Computed values

When Os on Mg's site in MgO (space group Fm-3m) (net spin 1 μB at charge +1 and 0 μB at charge 0) is calculated with HISS (remark: the carrier changes its orbital on the way; from an extrapolated curve; such barriers missed their lab check, and real ones can be far lower), the classical capture barrier from the configuration-coordinate curves (hole capture at charge 0) is 1.68 eV.
When the (Mg(Al) + H(i)) complex in alpha-alumina (total magnetization (μB): 0 for q = 0, 1 for q = -1, metastable minimum for q = 0) is calculated with r²SCAN (remark: one charge is never the lowest (negative U); one vibration describes it poorly; from an extrapolated curve; such barriers missed their lab check, and real ones can be far lower), the classical capture barrier from the configuration-coordinate curves (electron capture at charge 0) is 0.62 eV and the Marcus capture barrier (electron capture at charge 0) is 0.33 eV.
We ran HISS on the (Al(Ga) + V(N)) complex in wurtzite gallium nitride (space group #186) (net magnetization 1 μB (q = +2), 0 μB (q = +1)) (remark: one charge is never the lowest (negative U); the pair isn't bound at some charges; such barriers missed their lab check, and real ones can be far lower) and found that its classical capture barrier from the configuration-coordinate curves (electron capture at charge +2) is 1.17 eV, its Marcus capture barrier (electron capture at charge +2) is 1.12 eV, its classical capture barrier from the configuration-coordinate curves (hole capture at charge +1) is 0.00 eV and its Marcus capture barrier (hole capture at charge +1) is 0.00 eV.
We ran DD-r²SCAN on the (F(O) + V(Ga)) complex in β-gallium oxide (mean bond lengths 1.84 Å to the 4 O neighbours of the Ga site and 1.91 Å to the 3 Ga neighbours of the O site, net magnetization 1 μB at charge -1 and 0 μB at charge -2, metastable configuration of charge -1) (remark: the host also self-traps holes; from an extrapolated curve; such barriers missed their lab check, and real ones can be far lower) and found that its classical capture barrier from the configuration-coordinate curves (hole capture at charge -2) is 0.23 eV.
When the (Bi(Si) + C(i)) complex in c-silicon (net magnetization 1 μB (q = 0), 0 μB (q = -1)) is calculated with HISS (remark: such barriers missed their lab check, and real ones can be far lower), the classical capture barrier from the configuration-coordinate curves (electron capture at charge 0) is 0.13 eV, the Marcus capture barrier (electron capture at charge 0) is 0.11 eV and the Marcus capture barrier (hole capture at charge -1) is 1.83 eV.
We ran DD-r²SCAN on the (Ba(Hf) + H(i)) complex in monoclinic hafnium oxide (net magnetization 0 μB (q = +1), 1 μB (q = 0)) (remark: one charge is never the lowest (negative U); from an extrapolated curve; such barriers missed their lab check, and real ones can be far lower) and found that its classical capture barrier from the configuration-coordinate curves (electron capture at charge +1) is 0.04 eV and its Marcus capture barrier (electron capture at charge +1) is 0.14 eV.
We ran r²SCAN on the (Sc(Hf) + H(i)) complex in ordered Hf0.5Zr0.5O2 (space group #7) (net magnetization 0 μB (q = 0), 1 μB (q = -1)) (remark: one charge is never the lowest (negative U); one charge would lose its carrier to a band; the host also self-traps holes; from an extrapolated curve; such barriers missed their lab check, and real ones can be far lower) and found that its classical capture barrier from the configuration-coordinate curves (hole capture at charge -1) is 2.11 eV.
We ran HSE on Au(Zn) in B4 zinc oxide (net magnetization 1 μB (q = +2), 0 μB (q = +1)) (remark: such barriers missed their lab check, and real ones can be far lower) and found that its classical capture barrier from the configuration-coordinate curves (electron capture at charge +2) is 1.05 eV, its Marcus capture barrier (electron capture at charge +2) is 1.35 eV, its classical capture barrier from the configuration-coordinate curves (hole capture at charge +1) is 0.11 eV and its Marcus capture barrier (hole capture at charge +1) is 0.11 eV.